Crystal  Case  Theory  Remark  XPS chemical shift of Al 2p3/2 vs. Al bonded to 3 Cl in AlCl$_3$(g) [eV]  Al 2p3/2 binding-energy shift excluding final-state relaxation, relative to Al coordinated to 3 Cl in gaseous AlCl$_3$ [eV]  Final-state effect on the Al 2p3/2 core-electron binding energy shift from Al bonded to 3 Cl in gaseous AlCl$_3$ [eV]
hydroxylated α-Al2O3(0001), with 15.3 bridging OH per nm²  Al atom (in AlClHO; bonded to O and Cl, and to 3 O of the surface) of the adsorbed product of the step O-AlCl2* + H2O → O-AlCl(OH)* + HCl (earlier: AlCl3 monomer binds at O-H and loses Cl as HCl), coverage 0.73 per nm²  r²SCAN ΔSCF on r²SCAN+rVV10 geometries  not checked against measurements; the product may have lower forms  -4.42  -3.63  -0.79